Within scalar-relativistic r²SCAN, an isolated system of one neutral antimony atom and one neutral gold atom (lowest state found, V(r)/(Z_1Z_2e²/4πε_0r)) (remark: not checked against measurements) is found to have a φ(r = 0.4 Å) of 0.0599, a φ(r = 0.45 Å) of 0.0470, a φ(r = 0.5 Å) of 0.0377, a φ(r = 0.6 Å) of 0.0254, a φ(r = 0.7 Å) of 0.0171 and a φ(r = 0.8 Å) of 0.0116. an isolated system of one neutral chromium atom and one neutral gold atom (lowest state found, V(r)/(Z_1Z_2e²/4πε_0r)) was studied in scalar-relativistic r²SCAN (remark: not checked against measurements), where its φ(r = 1.3 Å) equals 0.00195, its φ(r = 1.4 Å) equals 0.00134, its φ(r = 1.5 Å) equals 0.000886, its φ(r = 1.6 Å) equals 0.000561, its φ(r = 1.8 Å) equals 0.000158 and its φ(r = 2 Å) equals -5.12e-05. an isolated system of one neutral yttrium atom and one neutral indium atom (lowest state found, V(r)/(Z_1Z_2e²/4πε_0r)) was studied in scalar-relativistic r²SCAN (remark: not checked against measurements), where its φ(r = 0.3 Å) equals 0.122, its φ(r = 0.35 Å) equals 0.0980, its φ(r = 0.4 Å) equals 0.0778, its φ(r = 0.45 Å) equals 0.0620, its φ(r = 0.5 Å) equals 0.0504 and its φ(r = 0.6 Å) equals 0.0349. an isolated system of one neutral argon atom and one neutral bromine atom (lowest state found, V(r)/(Z_1Z_2e²/4πε_0r)) was studied in scalar-relativistic r²SCAN (remark: not checked against measurements), where its φ(r = 1.8 Å) equals 0.00132, its φ(r = 2 Å) equals 0.000714, its φ(r = 2.2 Å) equals 0.000364, its φ(r = 2.4 Å) equals 0.000172, its φ(r = 2.6 Å) equals 7.2e-05 and its φ(r = 2.8 Å) equals 2.27e-05. an isolated system of one neutral yttrium atom and one neutral palladium atom (lowest state found, V(r)/(Z_1Z_2e²/4πε_0r)) was studied in scalar-relativistic r²SCAN (remark: not checked against measurements), where its φ(r = 0.7 Å) equals 0.0240, its φ(r = 0.8 Å) equals 0.0164, its φ(r = 0.9 Å) equals 0.0110, its φ(r = 1 Å) equals 0.00734, its φ(r = 1.1 Å) equals 0.00493 and its φ(r = 1.2 Å) equals 0.00331. Within scalar-relativistic r²SCAN, an isolated system of one neutral titanium atom and one neutral iridium atom (lowest state found, V(r)/(Z_1Z_2e²/4πε_0r)) (remark: not checked against measurements; r2SCAN's free Ti atom has a configuration that isn't the lowest in CCSD(T); lacks spin-orbit coupling, which matters here) is found to have a φ(r = 1 Å) of 0.00541, a φ(r = 1.1 Å) of 0.00349, a φ(r = 1.2 Å) of 0.00216, a φ(r = 1.3 Å) of 0.00125, a φ(r = 1.4 Å) of 0.000625 and a φ(r = 1.5 Å) of 0.000207. Within scalar-relativistic r²SCAN, an isolated system of one neutral fluorine atom and one neutral strontium atom (lowest state found, V(r)/(Z_1Z_2e²/4πε_0r)) (remark: not checked against measurements) is found to have a φ(r = 0.15 Å) of 0.343, a φ(r = 0.2 Å) of 0.268, a φ(r = 0.25 Å) of 0.213, a φ(r = 0.3 Å) of 0.168, a φ(r = 0.35 Å) of 0.133 and a φ(r = 0.4 Å) of 0.107. an isolated system of one neutral helium atom and one neutral bismuth atom (lowest state found, V(r)/(Z_1Z_2e²/4πε_0r)) was studied in scalar-relativistic r²SCAN (remark: not checked against measurements; lacks spin-orbit coupling, which matters here), where its φ(r = 2 Å) equals 0.00129, its φ(r = 2.2 Å) equals 0.000815, its φ(r = 2.4 Å) equals 0.000509, its φ(r = 2.6 Å) equals 0.000315, its φ(r = 2.8 Å) equals 0.000194 and its φ(r = 3 Å) equals 0.000118. an isolated system of one neutral selenium atom and one neutral krypton atom (lowest state found, V(r)/(Z_1Z_2e²/4πε_0r)) was studied in scalar-relativistic r²SCAN (remark: not checked against measurements), where its φ(r = 1.3 Å) equals 0.00350, its φ(r = 1.4 Å) equals 0.00251, its φ(r = 1.5 Å) equals 0.00179, its φ(r = 1.6 Å) equals 0.00126, its φ(r = 1.8 Å) equals 0.000622 and its φ(r = 2 Å) equals 0.000318. an isolated system of one neutral beryllium atom and one neutral zinc atom (lowest state found, V(r)/(Z_1Z_2e²/4πε_0r)) was studied in scalar-relativistic r²SCAN (remark: not checked against measurements), where its φ(r = 0.35 Å) equals 0.138, its φ(r = 0.4 Å) equals 0.114, its φ(r = 0.45 Å) equals 0.0948, its φ(r = 0.5 Å) equals 0.0789, its φ(r = 0.6 Å) equals 0.0538 and its φ(r = 0.7 Å) equals 0.0366. an isolated system of one neutral scandium atom and one neutral mercury atom (lowest state found, V(r)/(Z_1Z_2e²/4πε_0r)) was studied in scalar-relativistic r²SCAN (remark: not checked against measurements), where its φ(r = 0.7 Å) equals 0.0211, its φ(r = 0.8 Å) equals 0.0143, its φ(r = 0.9 Å) equals 0.00995, its φ(r = 1 Å) equals 0.00705, its φ(r = 1.1 Å) equals 0.00506 and its φ(r = 1.2 Å) equals 0.00366. Within scalar-relativistic r²SCAN, an isolated system of one neutral sodium atom and one neutral arsenic atom (lowest state found, V(r)/(Z_1Z_2e²/4πε_0r)) (remark: not checked against measurements) is found to have a φ(r = 0.5 Å) of 0.0702, a φ(r = 0.6 Å) of 0.0497, a φ(r = 0.7 Å) of 0.0346, a φ(r = 0.8 Å) of 0.0235, a φ(r = 0.9 Å) of 0.0160 and a φ(r = 1 Å) of 0.0112. an isolated system of one neutral copper atom and one neutral germanium atom (lowest state found, V(r)/(Z_1Z_2e²/4πε_0r)) was studied in scalar-relativistic r²SCAN (remark: not checked against measurements), where its φ(r = 0.6 Å) equals 0.0361, its φ(r = 0.7 Å) equals 0.0244, its φ(r = 0.8 Å) equals 0.0166, its φ(r = 0.9 Å) equals 0.0111, its φ(r = 1 Å) equals 0.00724 and its φ(r = 1.1 Å) equals 0.00472. an isolated pair of neutral Zr and Xe atoms (lowest electronic state found, the interaction energy over the bare nuclei's repulsion) was studied in scalar-relativistic r²SCAN (remark: not checked against measurements; r2SCAN's free Zr atom has a configuration that isn't the lowest in CCSD(T)), where its φ(r = 1.8 Å) equals 0.000923, its φ(r = 2 Å) equals 0.000502, its φ(r = 2.2 Å) equals 0.000260, its φ(r = 2.4 Å) equals 0.000123, its φ(r = 2.6 Å) equals 5.15e-05 and its φ(r = 2.8 Å) equals 1.6e-05. an isolated system of one neutral krypton atom and one neutral xenon atom (lowest state found, V(r)/(Z_1Z_2e²/4πε_0r)) was studied in scalar-relativistic r²SCAN (remark: this method missed its lab check on noble gases' repulsion below 80 eV), where its φ(r = 3.5 Å) equals 1.12e-05 and its φ(r = 3.75 Å) equals 3.4e-06. an isolated pair of neutral O and Ga atoms (lowest electronic state found, the interaction energy over the bare nuclei's repulsion) was studied in scalar-relativistic r²SCAN (remark: not checked against measurements), where its φ(r = 1.5 Å) equals -0.00156. Within scalar-relativistic r²SCAN, an isolated system of one neutral bromine atom and one neutral xenon atom (lowest state found, V(r)/(Z_1Z_2e²/4πε_0r)) (remark: not checked against measurements) is found to have a φ(r = 1.3 Å) of 0.00380, a φ(r = 1.4 Å) of 0.00285, a φ(r = 1.5 Å) of 0.00214, a φ(r = 1.6 Å) of 0.00160, a φ(r = 1.8 Å) of 0.000903 and a φ(r = 2 Å) of 0.000489. an isolated system of one neutral phosphorus atom and one neutral barium atom (lowest state found, V(r)/(Z_1Z_2e²/4πε_0r)) was studied in scalar-relativistic r²SCAN (remark: not checked against measurements), where its φ(r = 1.2 Å) equals 0.00751, its φ(r = 1.3 Å) equals 0.00548, its φ(r = 1.4 Å) equals 0.00388, its φ(r = 1.5 Å) equals 0.00269, its φ(r = 1.6 Å) equals 0.00182 and its φ(r = 1.8 Å) equals 0.000693. Within scalar-relativistic r²SCAN, an isolated system of one neutral argon atom and one neutral titanium atom (lowest state found, V(r)/(Z_1Z_2e²/4πε_0r)) (remark: not checked against measurements) is found to have a φ(r = 0.2 Å) of 0.270, a φ(r = 0.25 Å) of 0.216, a φ(r = 0.3 Å) of 0.171, a φ(r = 0.35 Å) of 0.137, a φ(r = 0.4 Å) of 0.111 and a φ(r = 0.45 Å) of 0.0909. an isolated pair of neutral Ge and La atoms (lowest electronic state found, the interaction energy over the bare nuclei's repulsion) was studied in scalar-relativistic r²SCAN (remark: not checked against measurements; r2SCAN's free La atom has a configuration that isn't the lowest in CCSD(T)), where its φ(r = 1 Å) equals 0.00761, its φ(r = 1.1 Å) equals 0.00556, its φ(r = 1.2 Å) equals 0.00408, its φ(r = 1.3 Å) equals 0.00297, its φ(r = 1.4 Å) equals 0.00212 and its φ(r = 1.5 Å) equals 0.00148. Within scalar-relativistic r²SCAN, an isolated system of one neutral beryllium atom and one neutral scandium atom (lowest state found, V(r)/(Z_1Z_2e²/4πε_0r)) (remark: not checked against measurements) is found to have a φ(r = 0.3 Å) of 0.214, a φ(r = 0.35 Å) of 0.173, a φ(r = 0.4 Å) of 0.141, a φ(r = 0.45 Å) of 0.118, a φ(r = 0.5 Å) of 0.100 and a φ(r = 0.6 Å) of 0.0747. Within scalar-relativistic r²SCAN, an isolated system of one neutral helium atom and one neutral vanadium atom (lowest state found, V(r)/(Z_1Z_2e²/4πε_0r)) (remark: not checked against measurements; r2SCAN's free V atom has a configuration that isn't the lowest in CCSD(T)) is found to have a φ(r = 0.45 Å) of 0.118, a φ(r = 0.5 Å) of 0.0973, a φ(r = 0.6 Å) of 0.0690, a φ(r = 0.7 Å) of 0.0506, a φ(r = 0.8 Å) of 0.0373 and a φ(r = 0.9 Å) of 0.0271. an isolated system of one neutral niobium atom and one neutral silver atom (lowest state found, V(r)/(Z_1Z_2e²/4πε_0r)) was studied in scalar-relativistic r²SCAN (remark: not checked against measurements), where its φ(r = 1.3 Å) equals 0.00248, its φ(r = 1.4 Å) equals 0.00174, its φ(r = 1.5 Å) equals 0.00120, its φ(r = 1.6 Å) equals 0.000823, its φ(r = 1.8 Å) equals 0.000352 and its φ(r = 2 Å) equals 0.000101. Within scalar-relativistic r²SCAN, an isolated system of one neutral potassium atom and one neutral zinc atom (lowest state found, V(r)/(Z_1Z_2e²/4πε_0r)) (remark: not checked against measurements) is found to have a φ(r = 1.8 Å) of 0.00118, a φ(r = 2 Å) of 0.000784, a φ(r = 2.2 Å) of 0.000529, a φ(r = 2.4 Å) of 0.000343, a φ(r = 2.6 Å) of 0.000194 and a φ(r = 2.8 Å) of 9.04e-05.